Simulation summary

[MACE-MPA-0 (machine-learned potential)] ZrSiO (space group P4/nmm), neutral O vacancy, 24-atom cell, from the pure elements: defect formation energy = 5.61 eV